DFT results

Cd3Zn2S4Te (R3m, no. 160) | HSE | computed Eg (direct): 1.159 eV
CaC2N2Se2 (C2/c) | HSE | computed Eg (direct): 4.132 eV
CdInAsS (R3m), +0.75% uniaxial strain along [0001] | HSE | computed Eg (direct): 0.839 eV | energy relative to the unstrained structure: 0.345 meV atom⁻¹ | uniaxial tensile stress (negative in compression): 0.647 GPa
Si7Sn (I-42m, no. 121) | r²SCAN | computed Eg (direct): 0.824 eV
In2Ge2O7 (C2/m), on the lattice of Y2Ge2O7 | HSE | computed Eg (direct): 3.076 eV; vs experiment: unstrained In2Ge2O7 (C2/m): band gap 4.43 eV
zircon-type lanthanum vanadate | HSE | computed Eg (direct): 4.608 eV
BaCa3S4 (Cmmm) | TM | computed Eg (direct): 2.246 eV
In4GaSb5 (Imm2, no. 44) | HSE | computed Eg (direct): 0.284 eV; vs experiment: Ga0.2In0.8Sb (alloy, F-43m): band gap 0.23 eV (polycrystal, 300 K, electrical and optical)